DFT results

With DFT-r2SCAN, we obtain for monoclinic Sr₂CaPtO₆ in #14 a states at the Fermi level per eV per atom of its element (Sr 4d) of 0.067, a states at the Fermi level per eV per atom of its element (Ca 3d) of 0.060, a states at the Fermi level per eV per atom of its element (Pt 5d) of 1.31 and a states at the Fermi level per eV per atom of its element (O 2p) of 0.36.
Calculations on rhombohedral Ba₁₂P₆N in #148 with r2SCAN+rVV10 yield a states at the Fermi level per eV per atom of its element (Ba 5d) of 0.48, a states at the Fermi level per eV per atom of its element (P 3p) of 0.075 and a states at the Fermi level per eV per atom of its element (N 2p) of 0.017.